Crystal & Case & Functional & Remark & Lowest principal static permittivity & Middle principal static permittivity & Highest principal static permittivity \\
\hline
rutile TiO2 with 2 Al for Ti and 1 O vacancy in 12 formula units & lowest arrangement found, stress-free, space group Pm, the ideal rutile cell's axes a ≤ b, single domain at 0 K and fixed strain & LDA & the same calculation in r2SCAN+rVV10 missed its lab check; a very soft mode makes the permittivity uncertain along one axis; the cell is polar, so this may be a frozen ferroelectric's response; undoped rutile TiO2 comes out much too soft & 58.2 & 86.6 & 438 \\